DFT results

| Compound | Case | Method | Remark | Result |
|---|---|---|---|---|
| amorphous Al2O3 with 7.2 F atoms/nm² | surface Al atom (bonded to F and 4 O, and to F of the adsorbate; 3.3 Å below the adsorbate-free surface's top heavy atom) beside intact adsorbed BF3, adsorption density 0.90 nm⁻² | r2SCAN+rVV10 | one small patch, and a learned potential made the glass; the surface is metastable, as it has a lower form; a bond of the surface opens | bond length Al-F 1.79 Å; shortest bond length Al-O 1.80 Å; longest bond length Al-O 2.02 Å; bond length Al-F (to the adsorbate) 1.96 Å |
| low-cristobalite SiO2 (101) facet terminated by single silanols at 4.9/nm² | Al atom (bonded to F and 2 C, and to O of the surface) of intact adsorbed AlMe2F, adsorption density 0.61 nm⁻² | r2SCAN+rVV10 | - | bond length Al-F 1.74 Å; shortest bond length Al-C 1.94 Å; longest bond length Al-C 1.95 Å; bond length Al-O (to the surface) 1.95 Å; height above the adsorbate-free surface's top heavy atom 1.6 Å |